First-principles data

FeRuSi2 (space group P4/mmm) by LDA → FeSi–RuSi mixing energy (Pm3̄m endmembers as reference) 74.01 meV/atom